* the reaction Hf(NH3)F3* → Hf(NH3)F2* + F* on Hf/N-terminated HfN(100): harmonic transition-state theory on optB88-vdW//rev-vdW-DF2 (remark: the same calculation in rev-vdW-DF2 missed its lab check on barriers) 200 °C forward rate constant, log10(k/s⁻¹) 4.5, 300 °C forward rate constant, log10(k/s⁻¹) 5.8, 400 °C forward rate constant, log10(k/s⁻¹) 6.7, log10 of the site-normalized backward rate constant in s⁻¹ at unit coverages, 300 °C 5.1
* bare W(110), W atom (bonded to 6 F) of intact adsorbed WF6, coverage 0.88 per nm²: r2SCAN ΔSCF on r2SCAN+rVV10 geometries (remark: its lab check passed, but had no case like this; at best metastable, as a reacted form is lower; less sure for a transition metal in a compound) BE(W 4f7/2) relative to the Fermi edge with single-line experimental calibration 34.13 eV, ΔE_B(W 4f7/2) relative to the substrate line 2.74 eV, initial-state contribution to the W 4f7/2 core-level shift relative to the substrate peak 3.28 eV, ΔBE_final(W 4f7/2) vs. substrate peak -0.54 eV
* bare Ti(0001), surface Ti atom (bonded to 2 H and 9 Ti, and to Si of the adsorbate; 0.2 Å above the adsorbate-free surface's top heavy atom) beside the adsorbed product of the step SiH4 → SiH3* + H*, coverage 0.84 per nm²: r2SCAN on r2SCAN+rVV10 geometries (remark: the product may have lower forms) ground-state partial charge on Ti from Bader analysis 0.75 e, q_Bader(Ti) with the core hole (hole charge included) 0.14 e
* reaction Si2Cl6* → 2 SiCl3* on Ni/Si-terminated NiSi(111) precovered with 5.2 Cl per nm², slab cell with a surface area of 1.16 nm²: RPBE//rev-vdW-DF2 (remark: the search may have missed a lower arrangement of the layer; only an estimate, as no saddle converged; the clean surface's value is doubtful) transition-state destabilization relative to the clean surface, both energies referenced to the gas (positive = less stable) 2.68 eV
* amorphous Ta2O5, one triplet O2 molecule, at one cell's lowest site, centred 3.24 Å from the nearest atom of the undisturbed glass, closest contact O to O 2.95 Å, at rest: r2SCAN+rVV10 (remark: a learned potential made the glass; the search can miss sites where the gas takes an electron or reacts) ω_harm of the guest (highest mode, fixed host) 1630 1/cm, ω_harm of the guest (2nd highest mode, fixed host) 100 1/cm, harmonic vibrational frequency of the guest's 3rd highest mode with the glass atoms frozen 80 1/cm, harmonic vibrational frequency of the guest's 4th highest mode with the glass atoms frozen 70 1/cm, harmonic vibrational frequency of the guest's 5th highest mode with the glass atoms frozen 60 1/cm, harmonic vibrational frequency of the guest's 6th highest mode with the glass atoms frozen 40 1/cm
* β-Si₃N₄(0001) covered with NH₂ (6.0 nm⁻²) and NH (6.0 nm⁻²), band of the Si-N stretch of NH2 bonded to Si (mixed with the motion of the slab's own bonds; the higher in wavenumber of 2 such; 2 modes per cell) at the reacting site before the step N-H* + N-Hf(NH2)3* → (N)2Hf(NH2)2* + NH3 (earlier: HfCl4 binds at N-H and loses Cl as HCl, then NH3 replaces the grafted group's Cl with NH2, releasing HCl (three times)), 1.5 nm² per periodic cell: r2SCAN+rVV10 average length of the stretching bonds 1.719 Å, interatomic force constant along the bond axis, from the Cartesian Hessian 20.7 eV/Å²
* Mo(110), with half a layer of O in threefold hollows (2×1), C atom (in C9H21O3Ti; bonded to H, O and 2 C; one of 3 alike) of reacted Ti(OiPr)4 (split into C9H21O3Ti (on Mo and O) and C3H7O (on Mo)), coverage 0.55 per nm²: RPBE ΔSCF on r2SCAN+rVV10 geometries (remark: not checked against measurements; other products may be lower) core-level C 1s binding-energy shift (relative to C bonded to H, O and 2 C in gaseous Ti(OiPr)4, after adding the adsorbate-free surface's work function) -0.68 eV
* sulfur on the oxygen site near the a-HfO₂/1L-MoS₂ interface, a-HfO₂ side, 6.0 Å from interface 1, site with 3 Hf nearest neighbors: r2SCAN+rVV10 (remark: one site in one model; the same calculation in HSE06 missed its lab check) E(+2/0) − E_v, 1L-MoS₂ 0.65 eV
* tetragonal (P4mm) PbTiO₃(001) sandwiched between short-circuited Cr(001) electrodes, 16 cation planes thick, ending in TiO2 below and PbO above, bcc Cr strained to fit the film, abrupt single-domain model: RPBE on r2SCAN+rVV10 geometries (remark: not checked against measurements; carriers spilled into the film in r2SCAN+rVV10, so barriers and fields reflect a pinned band edge, not the interface; sensitive to the k-mesh; such voltages were far off in lab checks, mostly with the wrong sign) built-in voltage (Φ_Bn,top − Φ_Bn,bottom)/q at D = 0 -0.17 V
* am-Ga₂O₃, O atom (bonded to 3 Ga at 1.83 to 2.08 Å), quenched, defect-free, sample ID 8: r²SCAN (remark: such values missed their lab check; a learned potential made the glass; the sign means little, as η is near 1) NQCC C_Q for ¹⁷O -5.24 MHz, η (EFG) 0.95
* MgO (Fm-3m), Hf on Mg's site, net spin 0 μB at charge +2 and 1 μB at charge +1: DD-r2SCAN ε(+/2+) − E_v 6.63 eV, E_c − ε(+/2+) 1.99 eV
* alpha-quartz GeO₂, B_Ge center, N↑ − N↓ equivalent to 2 μB at q = +1 and 1 μB at q = 0, higher-lying local minimum at q = +1: HSE (remark: the same atoms are lower as another defect; from an extrapolated curve; such values missed their lab check) structural relaxation energy of the q = +1 state from the atomic positions of the q = 0 state 1.03 eV, S (q = +1, from the q = 0 geometry) 29